HSE06 run on V_O near the Al2O3/Si(001) interface, in a-Al2O3 at a distance of 5.4 Å from interface 1, where the upper Si(001) surface meets Al2O3, at a position bonded to 4 Al (remark: one site in one model; one charge is only metastable; not converged with the cell's size; a lower structure may be missing; this method missed its lab check; includes rebonding) finished: vertical charge transition level above the Si VBM (charge +1 → +2) = 0.00 eV, relaxation energy after the vertical transition from charge +1 to +2 = 2.16 eV, configuration coordinate displacement ΔQ for the +2/+1 transition = 6.4 amu^½ Å
HSE06 on r2SCAN geometries run on amorphous InGaZnO4 with a low mass density of 4.75 g cm⁻³, In atom (bonded to 5 O at 2.06 to 2.24 Å), no defects, quench #4 (remark: such values missed their lab check, which had only other elements; a learned potential made the glass) finished: ¹¹⁵In nuclear quadrupole coupling constant (C_Q) = -150 MHz
RPBE//rev-vdW-DF2 run on elementary step Co(CO)* + * → Co* + CO* on CoSi(100) (Co/Si termination) (remark: no saddle, as the path falls straight to the products) finished: barrier along the proposed path, relative to the adsorbed reactant = 0.46 eV
PBE0-D3(BJ) on r2SCAN+rVV10 geometries run on a-SiOCN containing 11 at.% H (Si40O40N18C10H14 cell), reaction Si-N + NH3 → Si-NH2 + H-N of one molecule with one Si-N bond, one typical site, d(Si–N) = 1.73 Å, ∠Si–N–Si = 116° and 118° to this bond, attacked Si coordination 2 O + 1 N + 1 C, leaving N coordination 3 Si (remark: the glass is a bond-switching model) finished: computed band gap Eg at Γ of the pristine host (no molecule present) = 6.46 eV, computed zone-center band gap of the supercell with the intact molecule next to the reaction site = 6.41 eV
r2SCAN+rVV10//rev-vdW-DF2 run on SiCl3CH3 on Si-terminated tetragonal WSi2(112) (remark: the same calculation in rev-vdW-DF2 missed its lab check on binding energies) finished: free energy of adsorption with harmonic vibrational contributions at 200 °C and 10 Pa = 0.75 eV, free energy of adsorption with harmonic vibrational contributions at 300 °C and 10 Pa = 0.99 eV, free energy of adsorption with harmonic vibrational contributions at 400 °C and 10 Pa = 1.22 eV
LC-ωPBE-D3(BJ)/SMD//B3LYP-D4 run on HF-induced splitting of WO2(OH)-OWO2OH (WO3 model cluster) at its W–O bond with H3O⁺ as co-reactant under aqueous conditions, with 3 extra waters treated explicitly, 1 mol L⁻¹ preassembled etchant, metal first coordinates the incoming group (remark: this method missed its lab check; the change with temperature is unreliable; the metal has fewer neighbors than in many solids, so may react far more easily than its film; the metal may hold too few waters; ωB97M-V's barriers on metals are below measured ones; forms with a further bridge, which can be much lower, were left out) finished: log10 of the Eyring rate constant per bond (s⁻¹) at 80 °C and 1 M preassociated etchant = 5.4
transition-state theory on r2SCAN+rVV10 run on clean TiN (100) facet, reaction Zr(NMe2)4 → C8H23N4Zr* + H* (by C-H scission, on the surface's metal atoms; Zr(NMe2)4 = tetrakis(dimethylamido)zirconium), surface cell area 1.16 nm², p = 10 Pa (remark: this method missed its lab check on sticking probabilities; crowded by its periodic images) finished: Arrhenius activation energy for reaction from the adsorbed state (250 °C) = 0.75 eV, log10 of the prefactor of the reaction from the adsorbed state in s⁻¹ at 250 °C = 12.3, log10(k/s⁻¹) from the adsorbed state at 250 °C = 5.1, log10(k_rev/s⁻¹) at 250 °C = 5.0, log10 of the reactive sticking coefficient at 250 °C = 0.0
optB88-vdW//rev-vdW-DF2 run on cyclo[C(CC)CCHCHCH] adsorbed on Al/Ir-terminated IrAl(110) (remark: the same calculation in rev-vdW-DF2 missed its lab check) finished: ΔE_form (ref. CH4(g) and H2(g)) = 9.33 eV
ωB97X-D3(BJ) run on gaseous ZnMe(OtBu)⁺, doublet, cation of: (tert-butoxo)(methyl)zinc finished: Hirshfeld charge on Zn = 0.65 e, sum of Hirshfeld atomic charges over the CH3 ligand = -0.07 e, Hirshfeld charge of the tert-butoxy group = 0.42 e, Hirshfeld spin population on the Zn atom = 0.03, Hirshfeld spin population on the methyl ligand = 0.00, Hirshfeld spin on the OC(CH3)3 fragment = 0.98
r2SCAN+rVV10 run on amorphous SiO2 with 4.1 OH/nm², reaction O-Si(nPr)Cl2* + H2O → O-Si(nPr)Cl(OH)* + HCl (co-reactant's ligand exchange; following O-H* + Si(nPr)Cl3 → O-Si(nPr)Cl2* + HCl; the grafted Si is bonded to one O of the surface), 1.45 nm² surface cell (remark: this method missed its lab check on barriers; a lower path may exist; one patch of a glass that a learned potential made) finished: ΔE‡ (from the adsorbed state) = 0.81 eV, apparent barrier referenced to separated reactants = 0.22 eV, reverse barrier height with respect to the products in their adsorbed state = 0.68 eV
r2SCAN-D4//PBE0-D3(BJ) run on gas-phase reaction Ir(dmae)3 → Ir(dmae)2 + dmae, dmae: 2-dimethylaminoethoxo (remark: not checked against measurements; the functionals disagree widely) finished: reaction enthalpy for bond cleavage at 298 K = 182.6 kJ/mol
RPBE//rev-vdW-DF2 run on NH3* → NH2* + H* on Mo(110) precovered with 1.1 C6H6/nm², surface cell area 1.75 nm² finished: reaction barrier measured from the adsorbed reactant = 0.95 eV, Ea of the reverse step, with the products adsorbed apart as the reference = 1.63 eV
r2SCAN run on amorphous 1:3:2 indium-gallium-zinc oxide, In atom (bonded to 5 O at 2.08 to 2.20 Å), no defects, quench #5 (remark: such values missed their lab check, which had only other elements; a learned potential made the glass) finished: ¹¹⁵In nuclear quadrupole coupling constant (C_Q) = -124 MHz, EFG asymmetry parameter η = 0.62
rev-vdW-DF2 run on CCHCHO on Cu(111) (remark: this method missed its lab check) finished: formation energy E_f with respect to gaseous CH4, H2O and H2 = 5.08 eV
r2SCAN+rVV10 run on (0001) surface of GaN with three quarters of the topmost gallium atoms capped by OH and the remainder by H2O, etch step *Ga + *OH + HF(g) + H2O(g) → *Ga-F + H2O(g) + H2O(g) (HF turning OH into H2O, with H2O as the proton's relay), 1.05 nm² surface cell (remark: not checked against measurements; a barrierless path may exist; a lower path may exist; the polar slab has an unscreened field; the surface is metastable, as it has a lower form) finished: energy of the TS referenced to the separated reactants = -0.95 eV, reverse barrier from an intermediate = 0.49 eV
DD-PBE0 on HSE06 geometries run on 4H-silicon carbide, Ni_{i} defect, 4H polytype, charge +1, spin 1/2, about Cs symmetry, nucleus: Si with 4 C at 1.85 to 1.89 Å, 3.74 Å from the atom with the most spin (remark: the isotropic part lacks core polarization) finished: ²⁹Si isotropic hyperfine coupling constant = 8.54 MHz, ²⁹Si dipolar hyperfine coupling T (A∥ = a_iso + 2T) = 0.18 MHz
DD-PBE0 run on interstitial oxygen in amorphous indium gallium zinc oxide (In:Ga:Zn = 3:2:1), site geometry at q = 0: peroxide, O(1)–In 2.13, 2.27 Å, O(2)–In 2.23, 2.25, 2.34 Å (remark: a learned potential made the glass; not checked against measurements, and a related check on crystals missed; a single hole may be bound too weakly; one site in one model) finished: (0/-) CTL below the CBM = 1.02 eV, (-/2-) CTL below the CBM = 1.72 eV, (0/-) CTL above the VBM = 2.31 eV, (-/2-) CTL above the VBM = 1.61 eV
a collision-limit estimate on r2SCAN-D4//PBE0-D3(BJ) run on gas-phase reaction BH(NMe2)2 → BH(NMe2) + NMe2 (remark: not checked against measurements) finished: log10 of an upper bound on the high-pressure rate constant in s⁻¹ at 200 °C = -27.6, log10 of an upper bound on the high-pressure rate constant in s⁻¹ at 300 °C = -19.3, log10 of an upper bound on the high-pressure rate constant in s⁻¹ at 400 °C = -13.5
ωB97M-V//ωB97X-D3(BJ) run on gaseous SiMe2F, name: fluorodimethylsilicon finished: energy change of the cation on relaxation from the neutral geometry = -1.18 eV, energy change of the anion on relaxation from the neutral geometry = -0.60 eV
scalar-relativistic r2SCAN run on isolated neutral Sn–Sn diatomic system, spin treatment: unrestricted, state: lowest found finished: ⟨S²⟩ at 0.8 Å = 2.01, ⟨S²⟩ at 0.9 Å = 0.59, ⟨S²⟩ at 1 Å = 0.00, ⟨S²⟩ at 1.1 Å = 0.00, ⟨S²⟩ at 1.2 Å = 0.00, ⟨S²⟩ at 1.3 Å = 0.00
rev-vdW-DF2 on r2SCAN+rVV10 geometries run on p-OSG (SiCOH) with 2 CH3 per 3 Si (cell composition Si27C18O45H54), one Xe atom (remark: not checked against measurements; the glass is a bond-switching model; in some cells the gas only turns or shifts at the saddle, or one of the path's saddles is unconfirmed, so the barrier may be too low, or the top is approximate, as no saddle converged) finished: median percolation barrier for permeation through 5 glass cells, each measured from the free gas = -0.05 eV, median Ea for diffusion (highest transition state on the easiest route through the glass vs. the most stable site, n = 5 cells) = 0.25 eV
ωB97M-V//ωB97X-D3(BJ) run on IrHCl⁺ formation from gas-phase IrHCl2 (e⁻ + IrHCl2 → IrHCl⁺ + Cl + 2e⁻) (remark: not checked against measurements) finished: 0 K thermochemical threshold energy = 12.76 eV
transition-state theory on CCSD(T)//PBE0-D3(BJ) run on the gas-phase reaction InMe2(O2CH) → InHMe2 + CO2 (remark: not checked against measurements) finished: log10 k_uni (s⁻¹) in the high-pressure limit at 200 °C = -4.0, log10 k_uni (s⁻¹) in the high-pressure limit at 300 °C = -0.9, log10 k_uni (s⁻¹) in the high-pressure limit at 400 °C = 1.2
r2SCAN+rVV10 run on vacancy-compensated Sm-doped Hf0.5Zr0.5O2 (monoclinic, P21/c) with 12.5% Sm on cation sites and 3.12% vacancies on O sites, relaxed lattice parameters and positions (zero stress), one Hf14Zr14Sm4O62 SQS, no configurational averaging finished: effective coordination number of O = 3.3, mean bond distance of O to its bonded neighbours = 2.143 Å